Calculated properties

PET-OMat-S (machine-learned potential) run on BaHg (space group Pm3̄m, cubic), +1% biaxial strain in the (001) plane finished: strain energy = 1.072 meV per atom, avg. in-plane stress (+ = tension) = 0.450 GPa
PET-OMat-S (machine-learned potential) run on TaWMo₂P₄ (space group Pmm2, orthorhombic), +1.6% biaxial strain in the (001) plane finished: strain energy = 9.998 meV per atom, avg. in-plane stress (+ = tension) = 6.538 GPa
LDA run on zinc-blende ZnS, +0.5% biaxial strain in the (111) plane finished: strain energy = 0.476 meV per atom, avg. in-plane stress (+ = tension) = 0.804 GPa
PBEsol run on Ba₂SeS (space group P4/mmm, tetragonal), +2.4% biaxial strain in the (001) plane finished: strain energy = 11.31 meV per atom, avg. in-plane stress (+ = tension) = 2.230 GPa
PBEsol run on W₃GeSi₅ (space group Cm, monoclinic), -1% biaxial strain in the (010) plane finished: strain energy = 5.100 meV per atom, avg. in-plane stress (+ = tension) = -6.080 GPa
GFN1-xTB (tight binding) run on InP, +2% biaxial strain in the (001) plane finished: strain energy = 4.997 meV per atom, avg. in-plane stress (+ = tension) = 1.500 GPa
CHGNet 0.3.0+D3(BJ) (machine-learned potential) run on SiBr₃ (space group C2/m, monoclinic), +2.25% shear strain between [100] and [010] finished: strain energy = 0.153 meV per atom, τ = 0.075 GPa
SevenNet-0 (machine-learned potential) run on Sn₃Ge₃Si₂ (space group P3m1, trigonal), -0.5% biaxial strain in the (11-20) plane finished: strain energy = 0.278 meV per atom, avg. in-plane stress (+ = tension) = -0.322 GPa
SevenNet-l3i5 (machine-learned potential) run on FePd2Pt (space group Pmmm), +0.8% uniaxial strain along [010] finished: strain energy = 0.484 meV per atom, applied uniaxial stress (σ > 0 for tension) = 1.332 GPa
PET-OMat-S (machine-learned potential) run on CoCu (space group C2/m), -0.8% uniaxial strain along [100] finished: strain energy = 0.376 meV per atom, applied uniaxial stress (σ > 0 for tension) = -1.297 GPa
PET-OMat-S (machine-learned potential) run on HfNb₃Si₄ (space group Pm, monoclinic), +2.4% uniaxial strain along [100] finished: strain energy = 7.441 meV per atom, applied uniaxial stress (σ > 0 for tension) = 5.976 GPa
r2SCAN run on Sn₄Ge₇Si (space group P3m1, trigonal), +2.25% shear strain between [0001] and [11-20] finished: strain energy = 1.327 meV per atom, τ = 0.719 GPa